Calculated properties

| formula | space group | method | result |
|---|---|---|---|
| La2Ni5B4 | C2/m | r²SCAN | Drude plasma energy ħΩ_p 2.76 eV; rms band velocity at the Fermi level 2.98 ×10⁵ m/s; bulk resistivity × electron mean free path 20.7 ×10⁻¹⁶ Ω m²; smallest intraband plasma frequency 1.87 eV; ω_p,max 3.33 eV; resistivity–mean free path product along the best axis 15.8 ×10⁻¹⁶ Ω m² |
| ThHTeI | R3m | r2SCAN+rVV10 shifted to the HSE06 gap | RI (long-wavelength limit) 2.65; high-frequency dielectric constant 7.01; refractive index n (λ = 589 nm) 2.89; long-wavelength birefringence 0.063; birefringence Δn at 589 nm 0.107; constringence 7.3 |
| BaSrPd | C2/m | r2SCAN+rVV10 | real relative permittivity (n² − k²) at 633 nm -2.8; absorptive part ε_2 of the complex permittivity for 633 nm light 8.2 |
| AgHgPuO5 | C2/c | r²SCAN | calculated band gap 0.8 eV |